Calculations on NH3 adsorbed on Si-terminated hexagonal MoSi2(10-11) with detailed balance with unit sticking on r2SCAN+rVV10//rev-vdW-DF2 (remark: the same calculation in rev-vdW-DF2 missed its lab check on binding energies) yield a lg(k_des/s⁻¹) at T = 200 °C of 5.4, a lg(k_des/s⁻¹) at T = 300 °C of 7.2 and a lg(k_des/s⁻¹) at T = 400 °C of 8.4.

With detailed balance with unit sticking on rev-vdW-DF2, we obtain for Br adatom on Mo(321) (remark: this method missed its lab check on binding energies) a lg(k_des/s⁻¹) at T = 200 °C of -30.6, a lg(k_des/s⁻¹) at T = 300 °C of -22.8 and a lg(k_des/s⁻¹) at T = 400 °C of -17.4.

With detailed balance with unit sticking on rev-vdW-DF2, we obtain for SiCl2* on TiSi2(131) (C54 phase, Si/Ti termination, cell with a < b < c) (remark: this method missed its lab check on binding energies; some starts fell apart, so it may be short-lived) a lg(k_des/s⁻¹) at T = 200 °C of -18.3, a lg(k_des/s⁻¹) at T = 300 °C of -12.2 and a lg(k_des/s⁻¹) at T = 400 °C of -7.9.

With detailed balance with unit sticking on r2SCAN+rVV10//rev-vdW-DF2, we obtain for CH3C(CH2)CH3 adsorbed on Ru(0001) (remark: the same calculation in rev-vdW-DF2 missed its lab check on binding energies) a lg(k_des/s⁻¹) at T = 200 °C of -1.7, a lg(k_des/s⁻¹) at T = 300 °C of 1.7 and a lg(k_des/s⁻¹) at T = 400 °C of 4.0.

With detailed balance with unit sticking on r2SCAN+rVV10//rev-vdW-DF2, we obtain for NiI2 adsorbed on the Al/Ni termination of NiAl(110) (remark: the same calculation in rev-vdW-DF2 missed its lab check on binding energies) a lg(k_des/s⁻¹) at T = 200 °C of -18.1, a lg(k_des/s⁻¹) at T = 300 °C of -11.9 and a lg(k_des/s⁻¹) at T = 400 °C of -7.6.